Simulation summary

Compound	Space group	Case	Functional	Remark	Result
monoclinic InSb5Se4Te5	Cm	sheet, layer count 2	sX-LDA	doubtful	ionization energy 5.21 eV
tetragonal CaBaSb (100)	P4/nmm	7.4 Å thick film	r2SCAN	-	work function 2.80 eV
LaPtPdIn	R3m	(11-20) surface, 9.2 Å film	HSE06	-	work function 3.81 eV
AlScO3 perovskite	-	-	DD-RSH-CAM	-	calculated widest gap near the Fermi level 8.509 eV; calculated gap between filled and empty levels 8.509 eV